Computed values

formula & case & method & remark & result \\
\hline
Si$_{0.5}$Ge$_{0.5}$(100) with every dimer's Si capped by OH and its Ge by H, the OH groups on alternate sides of the row & gain peak (mostly the umbrella of CH3 bonded to Si) in the infrared difference spectrum (after less before, reacting groups only, field normal to the surface, 20 cm-1 line width) of the step O-H* + SiMe3(NMe2) → O-SiMe3* + HNMe2, 1.2 nm² per periodic cell & r2SCAN+rVV10 & not checked against measurements; one random arrangement of the alloy; the product may have lower forms & IR intensity increase ΔI per cell, as one line of the same peak height 29 km/mol \\
oxidation of the Al–As bond in the AlAs cluster model Al(OH)$_2$(H$_2$O)-AsH$_2$ by Br$_2$ in aqueous solution & extra explicit H2O: 3, etchant: 1 mol/L, reaction type: multistep oxidation & ωB97M-V/C-PCM//B3LYP-D4 & this method missed its lab check; rough, as its top isn't a saddle; the metal has fewer neighbors than in many solids, so may react far more easily than its film; the metal may hold too few waters; ωB97M-V's barriers on metals are below measured ones & maximum Gibbs energy rise from the reactants or any minimum to a later transition state at 25 °C 15.0 kJ/mol; log10(k$_{Eyring}$/s⁻¹) per bond at 25 °C with 1 mol/L etchant 10.2 \\
(101) surface of α-cristobalite SiO$_2$ with a single-silanol density of 4.9 nm⁻² & etch step (*O)ZrF3 + HCl(g) → *OH + ZrClF3(g) (HCl breaking the last Zr-O back bond; once the site has reacted with 2 HF; Zr in place of the reacting Si atom; the site also has a dative bond to *OH), A$_{cell}$ = 1.63 nm² & rev-vdW-DF2//r2SCAN+rVV10 & r2SCAN+rVV10 missed its lab check on barriers & activation energy E$_a$ with respect to the adsorbed reactant state 0.47 eV; barrier height relative to the separated reactants 0.16 eV; reverse barrier from the adsorbed products 0.44 eV; overall activation barrier including desorption (largest uphill energy difference from any state to a later one) 1.21 eV \\
Pca2_1 Hf$_{0.5}$Zr$_{0.5}$O$_2$(001) ferroelectric capacitor with RuAl(110) top and bottom electrodes in short circuit & 8 cation planes thick, ordered alloy, CsCl-type RuAl strained to fit the film, abrupt single-domain model, polarization counted from cubic fluorite, with 1/2 O added and 1/2 H added for each outermost cation at its top interface, polarized toward the top interface & RPBE on r2SCAN+rVV10 geometries & not checked against measurements & electric field in the film perpendicular to the interfaces (positive in the polarisation direction) 1.4 MV/cm \\